We ran DFT-PBEsol on CaZrCo4Si4 [C2/m] (-1.5% uniaxial strain along [010]) and found that its energy relative to the unstrained cell is 2.140 meV/atom and its uniaxial stress, positive in tension is -3.093 GPa.
We ran PET-OMAD-S (machine-learned potential) on HfZrO₄ [#115] (uniaxial [100] strain of +1%) and found that its energy relative to the unstrained cell is 0.813 meV/atom and its uniaxial stress, positive in tension is 2.389 GPa.
We ran PET-OMat-S (machine-learned potential) on AlBN₂ [#8] (under biaxial strain of +1% in the (001) plane, other dimensions fixed) and found that its energy relative to the unstrained cell is 2.859 meV/atom and its mean in-plane stress, positive in tension is 5.062 GPa.
We ran PET-OMat-S+D3(BJ) (machine-learned potential) on GaN (uniaxial [11-20] strain of -1%) and found that its energy relative to the unstrained cell is 1.062 meV/atom and its uniaxial stress, positive in tension is -2.991 GPa.